Relaxed structures from a DFT study of As on Ga's site at the As core of the Frank partial of vacancy type in GaAs (F-43m)

They can include metastable forms and reference structures, such as a clean host or a free molecule. Learned potentials proposed many of the starting structures, and made any amorphous part.

The defect in the dipole's cell (As309Ga307, charge -2), relaxed in r2SCAN:
616
Lattice="21.3215 -21.2769 -1.8854 20.0624 21.2769 1.9412 0 0 16.0337" pbc="T T T"
Ga 10.271 -3.621 -0.053
Ga 26.322 -11.059 0.044
As 26.307 -8.592 0.043
Ga 28.547 -7.602 0.021
Ga 14.817 -7.393 0.05
Ga 7.861 -6.649 0.04
As 28.51 -5.194 0.029
As 14.844 -4.966 0.044
Ga 24.011 -4.547 0.046
As 7.904 -4.191 0.026
Ga 30.554 -3.869 0.044
Ga 3.345 -2.977 0.026
As 24.096 -2.111 0.039
Ga 29.535 -1.69 0.037
Ga 26.356 -1.22 0.025
As 3.485 -0.497 0.035
As 19.109 -18.34 0.091
Ga 21.501 -17.584 0.094
As 21.603 -15.12 0.075
Ga 23.975 -14.355 0.065
Ga 16.955 -14.101 0.077
As 23.993 -11.886 0.057
As 17.01 -11.637 0.069
Ga 19.359 -10.951 0.066
Ga 12.432 -10.406 0.076
As 19.386 -8.5 0.061
As 12.448 -7.955 0.084
Ga 21.711 -7.758 0.056
As 33.078 -7.43 0.052
Ga 35.277 -6.245 0.065
As 21.709 -5.311 0.052
Ga 17.186 -4.325 0.057
As 35.28 -3.719 0.059
Ga 37.638 -2.843 0.06
As 17.233 -1.906 0.073
Ga 19.546 -1.171 0.06
Ga 12.681 -0.603 0.065
As 37.708 -0.348 0.05
As 12.584 1.727 0.794
Ga 7.417 3.497 1.937
As 7.454 6.096 1.947
As 9.607 9.967 1.918
Ga 11.69 11.355 1.948
Ga 27.535 -14.335 2.031
As 27.518 -11.811 2.045
Ga 29.723 -10.607 2.014
As 29.772 -8.137 2.039
Ga 25.168 -7.774 2.049
As 25.156 -5.319 2.046
Ga 27.411 -4.377 2.034
As 4.481 -3.868 2.032
Ga 6.867 -3.22 2.048
As 27.721 -1.945 2.034
As 13.696 -1.737 2.045
Ga 22.987 -1.25 2.047
As 7.117 -0.743 2.048
As 34.066 -0.293 2.044
Ga 4.798 0.287 2.019
Ga 31.873 1 2.031
As 22.981 1.178 2.04
Ga 25.287 1.955 2.032
Ga 18.508 2.096 2.049
As 4.976 2.782 1.998
As 32.156 3.481 2.022
Ga 34.542 4.036 2.024
As 25.293 4.361 2.023
As 18.515 4.526 2.035
Ga 27.639 4.925 2.02
Ga 13.841 5.247 2.041
Ga 20.803 5.3 2.024
As 34.657 6.521 2.013
Ga 9.649 7.431 1.986
As 27.724 7.357 2.006
As 14.058 7.669 1.992
As 20.839 7.739 1.998
Ga 30.103 7.861 2.008
Ga 23.151 8.474 2
Ga 16.296 8.58 1.993
As 30.126 10.315 1.998
As 23.183 10.915 1.986
As 16.302 11.032 1.968
Ga 25.522 11.594 1.989
Ga 18.602 11.862 1.974
As 25.558 14.036 1.977
As 18.632 14.321 1.963
Ga 20.969 15.096 1.969
As 21.036 17.555 1.959
As 22.686 -18.411 2.101
Ga 17.942 -17.487 2.094
As 25.16 -15.16 2.067
As 18.074 -15.01 2.08
Ga 20.441 -14.281 2.078
As 20.495 -11.816 2.069
As 13.553 -11.337 2.069
Ga 22.838 -11.054 2.061
Ga 15.907 -10.718 2.071
As 22.855 -8.593 2.057
As 15.927 -8.269 2.068
As 8.959 -7.579 2.051
Ga 18.275 -7.622 2.064
Ga 11.307 -6.966 2.057
Ga 31.894 -6.76 2.055
As 18.293 -5.185 2.062
As 11.322 -4.49 2.052
Ga 20.607 -4.455 2.057
As 31.887 -4.247 2.051
Ga 13.735 -4.123 2.054
Ga 34.054 -2.92 2.056
As 20.681 -2.018 2.054
Ga 16.063 -1.068 2.063
Ga 38.952 0.458 2.052
As 16.245 1.323 2.067
As 11.408 4.824 2.174
As 12.728 1.501 3.316
As 19.966 20.876 3.947
Ga 26.313 -11.058 4.05
As 12.452 -7.942 4.038
Ga 28.529 -7.573 4.044
As 28.498 -5.172 4.046
Ga 3.346 -2.969 4.028
As 17.237 -1.903 4.048
Ga 29.533 -1.687 4.02
Ga 19.549 -1.166 4.047
Ga 26.36 -1.226 4.048
As 3.486 -0.487 4.002
Ga 1.158 0.395 3.996
As 30.533 0.507 4.04
Ga 35.36 0.526 4.039
As 26.392 1.154 4.046
Ga 21.85 2.016 4.045
Ga 15.007 2.136 3.985
As 8.56 2.604 4.009
As 35.619 3.056 4.032
Ga 11.042 3.212 4.018
Ga 3.768 3.637 3.981
As 28.732 4.119 4.043
As 15.091 4.533 4.013
As 21.902 4.451 4.033
Ga 31.121 4.481 4.038
Ga 24.208 5.19 4.043
Ga 17.365 5.346 4.021
As 10.882 6.867 3.989
As 31.214 6.937 4.017
Ga 33.579 7.481 4.019
As 24.268 7.619 4.004
As 17.432 7.782 3.999
Ga 12.813 8.327 3.972
Ga 26.608 8.271 3.989
Ga 19.724 8.578 4.005
As 26.641 10.702 3.987
As 12.9 10.762 3.964
As 19.742 11.028 3.983
Ga 29.016 11.244 3.999
Ga 15.128 11.797 3.97
Ga 22.065 11.785 3.987
As 22.109 14.238 3.976
As 15.152 14.274 3.959
Ga 24.46 14.945 3.983
Ga 17.466 15.139 3.964
As 17.502 17.608 3.954
Ga 19.869 18.4 3.958
As 19.109 -18.34 4.102
Ga 21.501 -17.585 4.103
As 21.601 -15.121 4.085
Ga 23.969 -14.354 4.073
Ga 16.954 -14.106 4.082
As 23.987 -11.885 4.067
As 17.012 -11.642 4.073
Ga 19.361 -10.953 4.073
Ga 12.441 -10.393 4.057
As 26.303 -8.59 4.055
As 19.389 -8.501 4.067
Ga 21.715 -7.761 4.062
Ga 14.818 -7.376 4.08
As 33.068 -7.42 4.07
Ga 7.861 -6.655 4.061
Ga 35.272 -6.244 4.072
As 21.714 -5.314 4.059
As 14.839 -4.944 4.082
Ga 24.016 -4.55 4.053
Ga 17.186 -4.322 4.067
As 7.903 -4.194 4.066
Ga 30.551 -3.864 4.053
As 35.277 -3.717 4.061
Ga 37.635 -2.842 4.068
As 24.099 -2.114 4.053
Ga 12.699 -0.772 4.092
As 37.707 -0.346 4.055
Ga 8.236 0.111 4.125
As 19.553 1.265 4.079
Ga 10.269 -3.647 4.158
As 10.346 -1.23 4.79
Ga 28.607 1.829 4.8
As 7.393 6.184 5.941
Ga 9.557 7.543 5.873
As 9.547 10.037 5.928
Ga 29.685 -10.577 6.033
As 4.469 -3.858 6.038
Ga 4.669 0.34 6.021
Ga 31.932 0.88 6.041
As 22.937 1.166 6.047
Ga 25.215 1.914 6.04
As 4.966 2.822 5.991
As 32.153 3.418 6.03
Ga 7.406 3.621 5.99
Ga 34.527 4.027 6.035
As 25.335 4.342 6.027
As 18.474 4.541 6.045
Ga 13.861 5.097 6.03
Ga 27.665 5.061 6.024
Ga 20.779 5.289 6.033
As 34.656 6.513 6.026
As 27.711 7.456 6.012
As 14.001 7.552 5.957
As 20.854 7.731 6.002
Ga 30.108 7.881 6.015
Ga 16.247 8.52 5.998
Ga 23.163 8.475 6.006
As 30.136 10.331 6.006
As 23.186 10.915 5.993
As 16.284 10.988 5.974
Ga 11.677 11.364 5.957
Ga 25.53 11.576 5.998
Ga 18.587 11.843 5.984
As 25.561 14.026 5.99
As 18.625 14.308 5.97
Ga 20.965 15.092 5.976
As 21.036 17.554 5.964
As 22.693 -18.408 6.112
Ga 17.938 -17.486 6.101
As 25.145 -15.154 6.09
As 18.072 -15.008 6.09
Ga 20.439 -14.279 6.087
Ga 27.508 -14.321 6.067
As 20.493 -11.815 6.078
As 27.497 -11.802 6.067
As 13.544 -11.317 6.075
Ga 22.835 -11.052 6.072
Ga 15.907 -10.733 6.078
As 22.853 -8.591 6.068
As 15.932 -8.29 6.072
As 29.763 -8.111 6.058
Ga 25.166 -7.773 6.061
As 8.978 -7.588 6.061
Ga 18.275 -7.628 6.072
Ga 11.361 -7.095 6.07
Ga 31.886 -6.739 6.067
As 25.156 -5.317 6.059
As 18.292 -5.192 6.069
As 11.409 -4.669 6.069
Ga 20.606 -4.462 6.063
Ga 27.408 -4.368 6.055
As 31.882 -4.228 6.065
Ga 13.743 -4.01 6.082
Ga 6.837 -3.172 6.056
Ga 34.067 -2.929 6.065
As 20.655 -2.027 6.06
As 27.741 -1.939 6.051
As 13.847 -1.567 6.104
Ga 22.967 -1.262 6.055
Ga 16.193 -1.023 6.066
As 6.923 -0.645 6.069
As 34.126 -0.32 6.052
Ga 38.958 0.457 6.061
As 16.04 1.38 6.091
Ga 18.371 2.115 6.061
As 12.057 3.461 6.258
As 10.375 -1.193 7.319
Ga 28.607 1.833 7.273
Ga 8.328 0.218 7.945
As 10.685 6.934 7.895
As 7.915 -4.181 8.039
Ga 10.277 -3.618 7.97
Ga 3.354 -2.958 8.042
Ga 26.359 -1.22 8.044
As 3.495 -0.474 8.05
Ga 1.16 0.397 8.031
As 30.531 0.511 8.04
As 26.393 1.159 8.035
As 19.555 1.261 8.037
Ga 21.852 2.015 8.049
As 8.591 2.825 8.025
As 35.618 3.053 8.04
Ga 3.779 3.645 7.997
As 28.732 4.126 8.012
As 21.907 4.449 8.03
Ga 31.122 4.482 8.019
Ga 24.212 5.189 8.012
As 31.214 6.938 8.018
Ga 33.576 7.496 8.024
As 24.27 7.618 8.014
As 17.453 7.783 7.992
Ga 12.832 8.218 7.953
Ga 26.609 8.268 8.034
Ga 19.742 8.582 7.999
As 12.876 10.686 7.953
As 26.641 10.699 8.013
As 19.75 11.031 7.987
Ga 29.014 11.238 8.011
Ga 15.109 11.765 7.968
Ga 22.072 11.789 7.994
As 22.111 14.243 7.982
As 15.141 14.254 7.963
Ga 24.461 14.952 7.986
Ga 17.46 15.13 7.97
As 17.5 17.603 7.96
Ga 19.873 18.402 7.966
As 19.987 20.879 7.956
As 19.105 -18.341 8.107
Ga 21.495 -17.582 8.108
As 21.594 -15.119 8.096
Ga 23.959 -14.349 8.095
Ga 16.957 -14.102 8.095
As 23.98 -11.882 8.082
As 17.013 -11.639 8.086
Ga 26.303 -11.054 8.075
Ga 19.362 -10.952 8.083
Ga 12.435 -10.406 8.091
As 26.297 -8.587 8.071
As 19.389 -8.501 8.078
As 12.451 -7.953 8.099
Ga 21.714 -7.76 8.073
Ga 28.524 -7.572 8.067
Ga 14.819 -7.391 8.068
As 33.07 -7.432 8.067
Ga 7.868 -6.647 8.055
Ga 35.274 -6.252 8.08
As 21.713 -5.313 8.069
As 28.495 -5.171 8.067
As 14.846 -4.96 8.061
Ga 24.014 -4.549 8.064
Ga 17.19 -4.322 8.073
Ga 30.547 -3.861 8.072
As 35.277 -3.723 8.074
Ga 37.634 -2.846 8.076
As 24.099 -2.113 8.057
As 17.235 -1.903 8.088
Ga 29.531 -1.683 8.061
Ga 19.549 -1.17 8.075
Ga 12.698 -0.593 8.07
As 37.705 -0.35 8.066
Ga 35.359 0.524 8.064
Ga 10.735 4.415 8.075
As 15.085 4.535 8.081
Ga 17.364 5.351 8.065
Ga 14.948 2.131 8.191
As 12.591 1.746 8.804
Ga 9.49 7.585 9.869
As 9.531 10.053 9.931
Ga 11.684 11.351 9.946
As 4.504 -3.844 10.044
Ga 6.894 -3.174 10.04
As 7.17 -0.665 10.021
Ga 4.812 0.31 10.03
Ga 31.873 1 10.049
Ga 25.287 1.955 10.049
As 4.969 2.81 10.02
As 32.156 3.482 10.039
Ga 7.385 3.595 10.025
Ga 34.542 4.036 10.042
As 25.292 4.361 10.037
As 18.525 4.525 10.045
Ga 27.639 4.925 10.036
Ga 20.813 5.3 10.036
As 7.376 6.178 9.979
As 34.659 6.521 10.029
As 27.725 7.357 10.023
As 14.096 7.67 9.956
As 20.852 7.74 10.012
Ga 30.105 7.858 10.025
Ga 23.162 8.477 10.015
Ga 16.339 8.588 9.988
As 30.13 10.312 10.014
As 23.19 10.92 10.001
As 16.31 11.033 9.976
Ga 25.529 11.599 10.006
Ga 18.613 11.867 9.987
As 25.565 14.045 9.993
As 18.637 14.324 9.977
Ga 20.976 15.103 9.984
As 21.044 17.563 9.975
As 22.676 -18.412 10.114
Ga 17.941 -17.489 10.112
As 25.143 -15.162 10.1
As 18.072 -15.012 10.1
Ga 20.439 -14.282 10.103
Ga 27.506 -14.325 10.104
As 20.492 -11.817 10.091
As 27.5 -11.807 10.084
As 13.554 -11.339 10.085
Ga 22.833 -11.054 10.089
Ga 15.908 -10.719 10.088
Ga 29.7 -10.606 10.073
As 22.85 -8.592 10.08
As 15.929 -8.269 10.083
As 29.765 -8.138 10.072
Ga 25.162 -7.773 10.077
As 8.964 -7.582 10.063
Ga 18.276 -7.622 10.08
Ga 11.312 -6.967 10.073
Ga 31.893 -6.763 10.074
As 25.152 -5.317 10.071
As 18.294 -5.185 10.078
As 11.323 -4.487 10.073
Ga 20.608 -4.455 10.073
Ga 27.402 -4.366 10.071
As 31.886 -4.251 10.071
Ga 13.732 -4.112 10.065
Ga 34.053 -2.922 10.072
As 20.681 -2.017 10.07
As 27.717 -1.936 10.065
As 13.694 -1.718 10.063
Ga 22.987 -1.25 10.064
Ga 16.069 -1.066 10.08
As 34.064 -0.294 10.06
Ga 38.947 0.457 10.066
As 22.981 1.178 10.056
As 16.24 1.327 10.08
Ga 18.509 2.095 10.064
Ga 13.982 5.271 10.119
As 11.556 4.759 10.508
As 12.732 1.496 11.34
As 10.87 6.878 11.727
Ga 12.909 8.293 11.944
Ga 3.347 -2.971 12.038
Ga 29.533 -1.688 12.038
As 3.481 -0.49 12
Ga 1.153 0.393 12.004
Ga 15.019 2.123 12.015
As 8.542 2.585 12.049
Ga 3.753 3.635 12.013
As 21.906 4.451 12.049
As 31.214 6.936 12.035
Ga 33.58 7.48 12.036
As 24.27 7.62 12.022
As 17.451 7.783 12.005
Ga 26.609 8.271 12.006
Ga 19.741 8.585 12.016
As 12.894 10.73 11.955
As 26.643 10.703 12.003
As 19.752 11.035 11.997
Ga 29.019 11.24 12.013
Ga 15.134 11.778 11.98
Ga 22.076 11.794 12.002
As 15.149 14.259 11.97
As 22.121 14.25 11.99
Ga 24.475 14.962 11.998
Ga 17.465 15.132 11.979
As 17.499 17.602 11.968
Ga 19.867 18.398 11.973
As 19.96 20.875 11.958
As 19.108 -18.342 12.119
Ga 21.5 -17.588 12.124
As 21.601 -15.123 12.109
Ga 23.971 -14.358 12.111
Ga 16.952 -14.108 12.101
As 23.986 -11.888 12.094
As 17.009 -11.643 12.091
Ga 26.31 -11.059 12.091
Ga 19.357 -10.953 12.093
Ga 12.441 -10.396 12.073
As 26.299 -8.591 12.081
As 19.385 -8.502 12.086
As 12.452 -7.945 12.053
Ga 21.71 -7.759 12.083
Ga 28.53 -7.583 12.078
Ga 14.817 -7.373 12.092
As 33.076 -7.443 12.073
Ga 7.861 -6.659 12.065
Ga 35.277 -6.25 12.084
As 21.709 -5.313 12.078
As 28.5 -5.179 12.073
As 14.837 -4.939 12.093
Ga 24.01 -4.547 12.074
Ga 17.185 -4.322 12.082
As 7.902 -4.198 12.059
Ga 30.551 -3.866 12.075
As 35.279 -3.722 12.073
Ga 37.637 -2.844 12.083
As 24.094 -2.112 12.073
As 17.234 -1.903 12.067
Ga 19.547 -1.166 12.064
Ga 26.353 -1.221 12.071
Ga 12.687 -0.782 12.123
As 37.706 -0.347 12.07
As 30.533 0.506 12.058
Ga 35.358 0.523 12.056
As 26.39 1.158 12.065
As 19.552 1.265 12.095
Ga 21.85 2.017 12.06
As 35.618 3.053 12.05
As 28.732 4.118 12.06
As 15.153 4.519 12.085
Ga 31.12 4.48 12.056
Ga 24.211 5.191 12.058
Ga 17.419 5.347 12.05
Ga 10.267 -3.655 12.182
Ga 8.239 0.083 12.153
Ga 11.013 3.082 12.196
As 10.339 -1.245 12.829
Ga 28.608 1.828 12.817
Ga 9.595 7.325 13.867
As 9.616 9.893 13.882
Ga 29.765 -10.692 14.041
As 6.867 -0.738 14.032
Ga 4.645 0.306 14.03
As 4.945 2.785 14.004
As 32.153 3.417 14.048
As 25.333 4.345 14.046
Ga 27.664 5.06 14.042
As 7.403 6.082 13.962
As 34.654 6.512 14.044
As 27.711 7.456 14.03
As 14.026 7.571 13.973
As 20.85 7.732 14.024
Ga 30.107 7.881 14.032
Ga 16.275 8.528 14.002
Ga 23.16 8.476 14.025
As 30.135 10.331 14.023
As 23.185 10.916 14.01
As 16.292 10.995 13.989
Ga 11.692 11.335 13.959
Ga 25.529 11.575 14.013
Ga 18.595 11.847 13.997
As 25.561 14.025 14.005
As 18.628 14.311 13.985
Ga 20.968 15.092 13.99
As 21.036 17.554 13.977
As 22.693 -18.413 14.13
Ga 17.939 -17.487 14.12
As 25.181 -15.17 14.106
As 18.07 -15.009 14.108
Ga 27.569 -14.35 14.106
Ga 20.437 -14.281 14.107
As 20.491 -11.816 14.097
As 27.529 -11.83 14.078
As 13.541 -11.317 14.093
Ga 22.833 -11.052 14.094
Ga 15.904 -10.732 14.093
As 22.85 -8.59 14.086
As 15.928 -8.289 14.086
As 29.792 -8.198 14.051
Ga 25.162 -7.769 14.081
As 8.972 -7.587 14.075
Ga 18.271 -7.627 14.089
Ga 11.358 -7.103 14.085
Ga 31.894 -6.773 14.076
As 25.154 -5.314 14.077
As 18.288 -5.192 14.086
As 11.407 -4.683 14.088
Ga 20.601 -4.46 14.081
Ga 27.407 -4.367 14.073
As 31.89 -4.254 14.075
Ga 13.739 -4.017 14.097
As 4.446 -3.886 14.051
Ga 6.812 -3.231 14.051
Ga 34.069 -2.941 14.08
As 20.651 -2.025 14.078
As 27.737 -1.937 14.067
As 13.836 -1.578 14.13
Ga 22.961 -1.259 14.073
Ga 16.183 -1.031 14.087
As 34.125 -0.326 14.069
Ga 38.959 0.455 14.076
Ga 31.932 0.878 14.058
As 22.936 1.168 14.064
As 16.043 1.372 14.121
Ga 25.213 1.917 14.058
Ga 18.373 2.111 14.081
Ga 7.397 3.492 14.088
Ga 34.527 4.026 14.052
As 18.497 4.538 14.077
Ga 13.899 5.12 14.078
Ga 20.795 5.29 14.054
As 12.088 3.479 14.318
Ga 28.608 1.83 15.291
As 10.332 -1.208 15.357
As 10.558 4.576 15.855
As 10.856 7.041 15.902
Ga 8.154 0.093 15.963
Ga 1.161 0.392 16.049
As 8.581 2.53 16.02
Ga 3.783 3.623 16.019
As 28.731 4.125 16.03
Ga 31.121 4.482 16.036
Ga 24.213 5.19 16.033
As 31.213 6.938 16.035
Ga 33.574 7.496 16.041
As 24.266 7.618 16.033
As 17.431 7.786 16.023
Ga 12.943 8.336 15.989
Ga 19.724 8.578 16.02
As 26.637 10.698 16.03
As 12.911 10.764 15.972
As 19.741 11.026 16.006
Ga 29.01 11.24 16.026
Ga 15.14 11.804 15.988
Ga 22.063 11.78 16.011
As 22.099 14.231 15.999
As 15.156 14.281 15.979
Ga 24.446 14.932 16.003
Ga 17.472 15.144 15.987
As 17.506 17.612 15.976
Ga 19.878 18.404 15.982
As 19.99 20.88 15.97
As 30.531 0.506 16.057
Ga 35.36 0.522 16.08
As 26.392 1.16 16.052
As 19.556 1.26 16.057
Ga 21.852 2.015 16.068
As 35.618 3.051 16.057
As 21.91 4.449 16.056
As 15.095 4.529 16.112
Ga 17.363 5.352 16.084
Ga 26.605 8.267 16.051
Ga 14.936 2.117 16.221
